platinum digermanide (PtGe2) [Pnnm], +2.4% uniaxial strain along [001]
functional: PBEsol
lowest optical phonon at the zone centre (negative if imaginary): 73.54 cm⁻¹

lithium gallium aluminum oxide Li2GaAlO4 [I-4]
functional: MACE-MPA-0 (machine-learned potential)
remark: without LO-TO splitting
highest zone-center phonon frequency: 696 cm⁻¹

YScB4 [P6/mmm]
functional: PBEsol
resistivity times mean free path, ρλ (in the basal plane): 9.850 10⁻¹⁶ Ω m²
resistivity times mean free path, ρλ (along c): 12.48 10⁻¹⁶ Ω m²
Poisson's ratio (Hill average): 0.132
longitudinal speed of sound in a polycrystal: 9.678 km/s
transverse speed of sound in a polycrystal: 6.304 km/s
elastic Debye temperature: 931.3 K

zinc-blende beryllium selenide [F-43m], +2.4% biaxial strain in the (111) plane, other dimensions held
functional: CAM-B3LYP
calculated smallest direct gap: 7.968 eV
energy relative to the unstrained cell: 10.17 meV/atom
mean in-plane stress, positive in tension: 4.351 GPa
lab value: unstrained BeSe (zincblende, F-43m): smallest direct gap 5.5 eV (direct gap at zone centre)

Cs4Zn4AsP3 [Imm2]
functional: PBEsol
remark: doubtful
mean electron effective mass: 0.33 electron masses

Ti2CoAl3 [P4/mmm]
functional: HISS
lowest optical phonon at the zone centre (negative if imaginary): 154.0 cm⁻¹

cesium silver cerium chloride CsAg2CeCl6 [R3]
functional: MACE-MPA-0 (machine-learned potential)
volume: 30.6 Å³ per atom

magnesium zinc arsenide Mg2ZnAs2 [P3m1]
functional: PBEsol
formation energy: -0.46 eV per atom

Sc6Al2CN [Fm-3m]
functional: PET-OMAD-S (machine-learned potential)
volume: 17.3 Å³ per atom

ordered Be2Zr0.5Ti0.5 [Immm]
functional: HSE06
calculated band gap: 0.00 eV

antifluorite magnesium germanide
functional: r²SCAN+D3(BJ)
formation energy: -0.35 eV per atom
lab value: formation enthalpy -115.2 kJ/mol (cubic, 298 K)

intermetallic FeRh2In [Fm-3m]
functional: LDA
calculated band gap: 0.00 eV

In2Al4P3As3 [P3m1], -1% biaxial strain in the (0001) plane
functional: PBE0
calculated smallest direct gap: 2.402 eV

intermetallic AlLaZnIn2 [I-4m2]
functional: PBEsol
volume: 23.0 Å³ per atom

Sc2TeS [P63/mmc]
functional: BEEF-vdW
remark: without LO-TO splitting
highest zone-center phonon frequency: 326 cm⁻¹

Be3MgSeTe3 [R3m], -1.6% uniaxial strain along [0001]
functional: HSE06
lowest optical phonon at the zone centre (negative if imaginary): 37.81 cm⁻¹